| Formula | Space group | Case | Functional | Remark | Change of the net moment by a vacancy [μB] |
|---|---|---|---|---|---|
| Rh2Sc6Sn | Immm | neutral scandium vacancy (V(Sc)) | DFT-r2SCAN | - | 0.00 |
| AgGaMgTe3 | C222_1 | neutral silver vacancy (V(Ag)) | DFT-r2SCAN | - | 0.00 |
| AgAlGeSe4 | I-4 | neutral selenium vacancy (V(Se)) | DFT-r2SCAN | - | 0.00 |
| NaScS2 | R-3m | neutral S vacancy | DFT-r2SCAN | - | 0.00 |
| Fe2TiGa | Fm-3m | neutral Fe vacancy | DFT-r2SCAN | - | -2.49 |
| PtS2Y4 | R-3m | neutral yttrium vacancy (V(Y)) | r2SCAN+rVV10 | - | 2.37 |
| Ag2BaMnO8V2 | P-3 | neutral oxygen vacancy (Vac(O)) | r2SCAN+rVV10 | - | 0.00 |
| C2HfNb2 | R3m | neutral carbon vacancy (V(C)) | DFT-r2SCAN | - | 0.00 |
| HgMgSe4Zn2 | I-42m | neutral selenium vacancy (V(Se)) | r2SCAN+rVV10 | - | 0.00 |
| CuGd2Se4Tl | Cmcm | neutral selenium vacancy (V(Se)) | r2SCAN+rVV10 | - | 0.00 |
| Ge5N2Sr6 | Pmmn | neutral nitrogen vacancy (V(N)) | DFT-r2SCAN | - | 0.00 |
| O5PaSb | C2/c | neutral oxygen vacancy (V(O)) | DFT-r2SCAN | - | 0.00 |
| CdIn2Se4 | I-42m | neutral selenium vacancy (V(Se)) | DFT-r2SCAN | - | 0.00 |
| F6GaMnRb | P312 | neutral gallium vacancy (V(Ga)) | DFT-r2SCAN | - | -3 |
| Hf3N2Zr | P6_3/mmc | neutral nitrogen vacancy (V(N)) | DFT-r2SCAN | - | 0.00 |
| Au2LaZn4 | P4_2/mnm | neutral zinc vacancy (V(Zn)) | DFT-r2SCAN | - | 0.00 |
| Zn2BeSe3 | I-4m2 | neutral Se vacancy | r2SCAN+rVV10 | - | 0.00 |
| Ag3CsEr2Te5 | Cmcm | neutral tellurium vacancy (V(Te)) | r2SCAN+rVV10 | 4f moments left out | 0.00 |
| Mg2O4V | I4_1/amd | neutral vanadium vacancy (Vac(V)) | r2SCAN+U | - | -5 |
| CuLiO4Sn | C2/m | neutral oxygen vacancy (V(O)) | DFT-r2SCAN | - | 2 |
| ilmenite-type CuO3V | R-3 | neutral oxygen vacancy (Vac(O)) | r2SCAN+rVV10 | - | 2 |
| La2O4 | C2/m | neutral lanthanum vacancy (V(La)) | DFT-r2SCAN | - | 3 |
| CsPrTe3Zn | Cmcm | neutral zinc vacancy (V(Zn)) | DFT-r2SCAN | 4f moments left out | 0.00 |
| Sc5Se4Si | I4/m | neutral selenium vacancy (V(Se)) | DFT-r2SCAN | - | 0.00 |
| Ho3N4Zr | Cmmm | neutral nitrogen vacancy (V(N)) | DFT-r2SCAN | 4f moments left out | 0.00 |
| Ba3Mg2Bi4 | C2/m | neutral Mg vacancy | r2SCAN+rVV10 | - | 0.00 |
| I5InSn2 | I4/mcm | neutral indium vacancy (V(In)) | DFT-r2SCAN | - | 0.00 |
| Ag2CdSnTe2Se2 | C2 | neutral Ag vacancy | r2SCAN+rVV10 | - | 0.00 |
| CaO4W | I4_1/a | neutral oxygen vacancy (V(O)) | DFT-r2SCAN | - | 0.00 |
| 2H-BaNiO3 | P63/mmc | neutral O vacancy | DFT-r2SCAN | - | 0.00 |
| α-MnMoO4 | C2/m | neutral manganese vacancy (V(Mn)) | r2SCAN+U | - | 3 |
| AgScSe2 | P-3m1 | neutral silver vacancy (V(Ag)) | r2SCAN+rVV10 | - | 0.00 |